DFT results

r2SCAN on HSE06 geometries gives the F-C pair (F_O–C_O) in corundum (aluminum(III) oxide) (charge +1, spin 1, about C1 symmetry, nucleus: O with 4 Al at 1.86 to 1.98 Å, 2.72 Å from the atom with the most spin) (remark: the ground state is unsure; in a test radical the isotropic part was over 25% off the all-electron value) a ¹⁷O hyperfine coupling (Axx + Ayy + Azz)/3 of -13.1 MHz and a ¹⁷O anisotropic HFCC A_aniso (A∥ = A_iso + 2A_aniso) of -3.50 MHz. r2SCAN on HSE06 geometries gives Nb on Hf's site next to Sn on Hf's site in monoclinic HfO2 [P21/c] (charge 0, spin 1/2, about C1 symmetry, nucleus: O with 3 Hf at 2.14 to 2.25 Å and 1 Sn at 2.21 Å, 4.0 Å from the atom with the most spin) (remark: in a test radical the isotropic part was over 25% off the all-electron value) a ¹⁷O hyperfine coupling (Axx + Ayy + Azz)/3 of -7.36 MHz and a ¹⁷O anisotropic HFCC A_aniso (A∥ = A_iso + 2A_aniso) of -0.91 MHz.